First-principles data

* trigonal Ga₆Ti₁₀N [P-31m, #162], manganese dopant on a titanium site (MnTi) (site 1 of 3), 1 out of 20: r2SCAN length of lattice vector a 7.541 angstrom, lattice constant c 5.195 angstrom, mean distance between the dopant and its 8 nearest neighbours 2.553 angstrom, atomic volume change ΔΩ/Ω0 -1.794 %
* orthorhombic GaMgNO [Pca2₁, #29], (1 0 0) slab, 14.0 Å slab: HSE06 calculated bandgap energy 2.88 eV
* monoclinic Al₃Ga₄As₇ [C2, #5], neutral gallium vacancy (VGa) (site 1 of 2), periodic cell with 56 atoms: r2SCAN calculated maximum bandgap in the neighbourhood of the Fermi energy 1.524 eV, calculated ε(lowest unoccupied) − ε(highest occupied) 0.000 eV
* tetragonal Nb₃Se₂ [I4/mmm, #139]: HSE06+D3(BJ) density of states N(E) averaged over approximately EF ± 0.2 eV 0.326 states/eV per atom
* ScRhCuAl [F-43m], (110) surface, 6.5 Å film: LDA work function Φ 4.23 eV
* CuInTe2 [I-42d], Sb substituting for In, 1 in 8: r2SCAN calculated ε(lowest unoccupied) − ε(highest occupied) 0.197 eV
* NbCo2Cu [Fm-3m], (110) surface, 6.1 Å film: vdW-DF2 density of states N(E) averaged over approximately EF ± 0.2 eV 0.909 states/eV per atom
* AlZn₂Cu₅, slab cut parallel to the (100) plane, ~7 Å thick ({110} of the parent tetragonal lattice): HSE06 (remark: doubtful) density of states N(E) averaged over approximately EF ± 0.2 eV 0.312 states/eV per atom
* trigonal IrCuK₂H₆ [P-3m1, #164], (11-20) slab, 5.6 Å slab: vdW-DF3-opt1 ionization potential 3.46 eV
* Pb2Cd2S3Te [Cm], (010) surface, 10.2 Å film: HSEsol+SOC (remark: doubtful: it includes the strain energy of another functional's geometry) γ_surf 0.31 J m-2
* Bi₂Sb₂S₃Se₃, silicon dopant on an antimony site (SiSb) (6-fold site) in a sheet, 1 out of 12: PBEsol ΔE_sub -0.26 eV
* monoclinic AuAgAsPO₄ [Pm, #6]: r2SCAN+D3(BJ) mean interatomic distance between phosphorus and its 3 nearest neighbouring atoms 1.638 angstrom, mean interatomic distance between arsenic and its 3 nearest neighbouring atoms 1.771 angstrom
* HfZr4Ag [P4/mmm]: PET-OMat-S (machine-learned potential) elastic stiffness constant C44 58.92 GPa, Poisson's ratio νH in the Hill approximation 0.321, longitudinal sound velocity vl (polycrystalline) 4.174 km/s, polycrystalline shear wave velocity 2.142 km/s, Debye temperature from elastic constants 254.6 K
* trigonal HgAs₂ [P-3m1, #164], (11-20) slab, 9.2 Å slab: optB88-vdW (remark: doubtful: it includes the strain energy of another functional's geometry) γ_surf 0.48 J m-2
* orthorhombic GaIn₂Sc₂N₅ [Immm, #71], (0 1 0) slab, 6.8 Å slab: r2SCAN+rVV10 EA 3.30 eV
* monoclinic Ag₂Pd₅ [C2/c, #15], (1 1 0) slab, 9.0 Å slab: PET-MAD-S 1.6 (machine-learned potential) γ_surf 1.56 J m-2
* cubic NiRuY₂ [Fm-3m, #225], (1 1 0) slab, 9.5 Å slab: optB86b-vdW (remark: doubtful) density of states N(E) averaged over approximately EF ± 0.2 eV 0.793 states/eV per atom
* monoclinic AlAsSe₃ [C2/m, #12], tellurium dopant on a selenium site (TeSe) (next to 2 Al and 1 As), 1 out of 18: LDA (remark: doubtful: it includes the strain energy of another functional's geometry) ΔE_sub 0.73 eV
* monoclinic In₈PAs₇ [Pm, #6], neutral phosphorus-on-arsenic antisite (PAs) (site 2 of 7), 32-atom supercell, referenced to the pure elements: SCAN+rVV10 (remark: doubtful: it includes the strain energy of another functional's geometry) formation energy E_f 0.03 eV
* Zr7TiCo2Ag6 [I4mm]: r2SCAN (remark: doubtful: the cells may be in different spin or electronic states, so their differences needn't come from the stated change) total magnetic moment per atom 0.10 μB per atom
* tetragonal WBe₁₂ [I4/mmm, #139], neutral beryllium vacancy (VBe) (12-fold site), 52-atom simulation cell, W-rich chemical potentials: MACE-MPA-0 (machine-learned potential) formation energy E_f 1.44 eV
* tetragonal GaRh₂CaGe [I4mm, #107], (1 0 0) slab, 4.2 Å slab: r2SCAN mean distance to the closest neighbouring atom 2.523 angstrom, geometric slab thickness excluding atomic radii 2.587 angstrom, minimum distance between any two atoms 2.373 angstrom
* rhombohedral ZnGaInO₄ [R3m, #160], rhenium dopant on a gallium site (ReGa), 1 out of 4: r2SCAN+D3(BJ)-ATM ΔE_sub 4.56 eV
* AuCu2In [I-4m2], neutral Au vacancy, 36-atom cell: r2SCAN average nearest-neighbor outward relaxation at the defect site -0.043 angstrom, maximum change in position of a host atom 0.244 angstrom
* Ag4Sc4Cd3InAl4 [Immm]: PBEsol heat of formation -0.27 eV per atom
* rhombohedral Al₄RhYGe₂ [R-3m, #166], neutral aluminum-on-germanium antisite (AlGe), periodic cell with 32 atoms: LDA density of states N(E) averaged over approximately EF ± 0.4 eV 0.303 states/eV per atom
* trigonal Al₂Ga₂P₃As [P3m1, #156], neutral aluminum vacancy (VAl) (next to 4 P), periodic cell with 32 atoms: RS-DDH (remark: doubtful: the moment doesn't fit the electron count, so bands are partly filled on this k-mesh) calculated maximum bandgap in the neighbourhood of the Fermi energy 1.119 eV, calculated ε(lowest unoccupied) − ε(highest occupied) 0.000 eV, total spin magnetic moment of the cell 1.5 μB, highest spin moment of any atom 0.299 μB
* trigonal Zr₄CN₃ [P-3m1, #164], (11-20) slab, 6.4 Å slab: HSE06 density of states N(E) averaged over approximately EF ± 0.2 eV 0.460 states/eV per atom
* monoclinic Hf₈C₃N₄ [C2/m, #12], tin dopant on a hafnium site (SnHf) (next to 1 C and 4 N), 1 out of 16: HSE06 ΔE_sub 5.47 eV
* trigonal Sn₃GeSSe₇ [P3m1, #156], bromine dopant on a selenium site (BrSe) (site 6 of 7), 1 out of 21: HSE06+D3(BJ) calculated maximum bandgap in the neighbourhood of the Fermi energy 0.692 eV, calculated ε(lowest unoccupied) − ε(highest occupied) 0.000 eV
* tetragonal AlZnFe₂ [I4/mmm, #139], tin dopant on a zinc site (SnZn), 1 out of 9: PBEsol length of lattice vector a 3.650 angstrom, lattice constant c 7.397 angstrom, mean distance between the dopant and its 12 nearest neighbours 2.656 angstrom, atomic volume change ΔΩ/Ω0 1.694 %
* CrMoAs2 [Pmc21], (010) surface, 12.5 Å film: LDA density of states N(E) averaged over approximately EF ± 0.2 eV 0.984 states/eV per atom